PBEsol predicts that the (010) surface plane of Bi1 Sb1 Te4 (C2/m, monoclinic) (6.9 Å thick) has a surface energy σ of 0.4 J/m2.